rev-vdW-DF2 gives the C in-diffusion saddle point for the Al termination of RuAl(100) (1.4 C atoms per nm², between the lowest-energy site up to 2.15 Å below the surface and the lowest-energy site 2.15–4.3 Å below it) a vibrational frequency of C in the fixed host (lower of two modes across the path) of 483 cm⁻¹ and a vibrational frequency of C in the fixed host (higher of two modes across the path) of 841 cm⁻¹.
rev-vdW-DF2 predicts that the saddle point for C migration into the Nb(110) surface (between the most stable adsorbed and absorbed (≤ 2.15 Å deep) states of C, at 1.6 atoms/nm²) has a vibrational frequency of C in the fixed host (lower of two modes across the path) of 491 cm⁻¹ and a vibrational frequency of C in the fixed host (higher of two modes across the path) of 569 cm⁻¹.
r2SCAN gives an additional C atom in a-TiSi (in one cell, at the most stable site, with nearby atoms Si 1.88, Ti 2.10, Ti 2.12, Ti 2.12, Ti 2.15, Ti 2.17 Å away) (remark: a learned potential made the glass) a vibrational frequency of C in the fixed host (lowest of three modes) of 541 cm⁻¹, a vibrational frequency of C in the fixed host (middle of three modes) of 570 cm⁻¹ and a vibrational frequency of C in the fixed host (highest of three modes) of 682 cm⁻¹.
rev-vdW-DF2 predicts that interstitial C in the Rh(110) subsurface (areal carbon concentration 1.6 nm⁻², lowest-energy configuration with the atom 2.15–4.3 Å below the surface) has a vibrational frequency of C in the fixed host (lowest of three modes) of 572 cm⁻¹, a vibrational frequency of C in the fixed host (middle of three modes) of 580 cm⁻¹ and a vibrational frequency of C in the fixed host (highest of three modes) of 581 cm⁻¹.
rev-vdW-DF2 gives interstitial C in the Ta(110) subsurface (areal carbon concentration 1.6 nm⁻², lowest-energy configuration with the atom 2.15–4.3 Å below the surface) a vibrational frequency of C in the fixed host (lowest of three modes) of 562 cm⁻¹, a vibrational frequency of C in the fixed host (middle of three modes) of 574 cm⁻¹ and a vibrational frequency of C in the fixed host (highest of three modes) of 814 cm⁻¹.
rev-vdW-DF2 predicts that interstitial C in the Mo(110) subsurface (areal carbon concentration 1.8 nm⁻², lowest-energy configuration with the atom 2.15–4.3 Å below the surface) has a vibrational frequency of C in the fixed host (lowest of three modes) of 518 cm⁻¹, a vibrational frequency of C in the fixed host (middle of three modes) of 537 cm⁻¹ and a vibrational frequency of C in the fixed host (highest of three modes) of 859 cm⁻¹.